DFT results

formula; space group; theory; reflectance (450 nm) [%]; reflectance (550 nm) [%]; reflectance (633 nm) [%]; reflectance (650 nm) [%]
Sc₃NbN₄; Cmmm; r²SCAN; 18; 14; 53; 58
Y₄Ru₃In; P4/mmm; r²SCAN; 44; 44; 52; 53
MoAl₅; P321; r²SCAN; 54; 54; 55; 55
SrMgCuZn2; Imm2; r²SCAN; 61; 73; 83; 84
Mn₂Ga₅; P4/mbm; r²SCAN; 50; 57; 61; 61
Y2PtAl; P21/m; r²SCAN; 38; 55; 58; 59
La2NiAuZn; P21/m; r²SCAN; 50; 57; 56; 56
Eu2In; Pnma; r²SCAN; 43; 48; 50; 51
LaTiAs₂; R3̄m; r²SCAN; 44; 43; 43; 42
Pd4AgSe; P21/m; r²SCAN; 53; 57; 60; 60
ordered Hf₀.₅Ti₀.₅Pt₃; P4/mmm; r²SCAN; 60; 61; 59; 59
La₂Pt₄AgSi₃; P4̄m2; r²SCAN; 43; 44; 49; 50
Sc₄CuIn₃; P4/mmm; r²SCAN; 49; 49; 48; 49
MoFeRuZn; F4̄3m; r²SCAN; 61; 59; 57; 57
Ni₂BiS; I4̄2d; r²SCAN; 53; 54; 58; 59
LaTiPt₂Cu; I4̄m2; r²SCAN; 49; 49; 48; 49
MnNi5Te; P4/mmm; r²SCAN; 56; 65; 66; 66
Mn₃GeN; Pm3̄m; r²SCAN; 47; 50; 53; 53
YGa₃; P6₃/mmc; r²SCAN; 67; 68; 67; 66
Ag5Au6; C2/m; r²SCAN; 48; 72; 85; 86
La₄Cu; I4/m; r²SCAN; 63; 68; 67; 67
Nb₂W₅; R3̄m; r²SCAN; 53; 56; 60; 60
Ag₂ZnAl; Imm2; r²SCAN; 66; 66; 67; 67
Sc₅Ir₄Al; P4/mmm; r²SCAN; 40; 51; 60; 61
La2Cu3AlGe4; P-4m2; r²SCAN; 52; 54; 53; 53
Mg₃Rh₃CuGa₂; P6̄2m; r²SCAN; 50; 52; 56; 57
Ti₂MnCo₃; Cmmm; r²SCAN; 56; 54; 50; 50
CaCu₃Ge; Cmcm; r²SCAN; 58; 63; 67; 68
Ni₃Ir₂B₂; C2/m; r²SCAN; 47; 54; 59; 60
TaNiAs₂; P3̄m1; r²SCAN; 52; 55; 56; 55
Cu₄Al₃; R3̄; r²SCAN; 68; 66; 65; 65
La2Pt3Sb; Fmmm; r²SCAN; 49; 49; 52; 53